Within LAK on r2SCAN+rVV10 geometries, hexagonal 2H-MoS2 (P63/mmc) with Mo sites 3.12% occupied by V (5.8×10²⁰ dopants/cm³) (layered bulk, neutral dopants in a periodic supercell, undoped r2SCAN+rVV10 lattice parameters, without SOC) (remark: the same calculation in HSE06 missed its lab check) is found to have a hole optical mass from rigid-band filling of the pure host to the same carrier concentration of 0.836 m₀ and a rigid-band unscreened plasma energy of the pristine host at equal hole density of 0.975 eV.

F-43m AlP containing 3.8×10²⁰ cm⁻³ of C_P defects (1.56% of P sites) (without spin-orbit coupling, periodic arrangement of neutral dopant atoms, undoped bulk r2SCAN cell dimensions) was studied in r²SCAN (remark: the same calculation in HSE06 missed its lab check), where its hole optical mass from rigid-band filling of the pure host to the same carrier concentration equals 0.627 m₀ and its rigid-band unscreened plasma energy of the pristine host at equal hole density equals 0.914 eV.

F-43m BP with [Si_B] = 2.7×10²¹ cm⁻³ (6.25% of B sites) (without spin-orbit coupling, periodic arrangement of neutral dopant atoms, undoped bulk r2SCAN cell dimensions) was studied in HSE06 on r2SCAN geometries (remark: this method missed its lab check), where its electron optical mass (pristine host, rigid-band model, same carrier concentration) equals 0.433 m₀ and its bare plasma energy for the same number of electrons in the rigid bands of the undoped host equals 2.92 eV.

F-43m AlP with [Cd_Al] = 1.5×10²¹ cm⁻³ (6.25% of Al sites) (without spin-orbit coupling, periodic arrangement of neutral dopant atoms, undoped bulk r2SCAN cell dimensions) was studied in HSE06 on r2SCAN geometries (remark: this method missed its lab check), where its hole optical mass from rigid-band filling of the pure host to the same carrier concentration equals 0.638 m₀ and its rigid-band unscreened plasma energy of the pristine host at equal hole density equals 1.81 eV.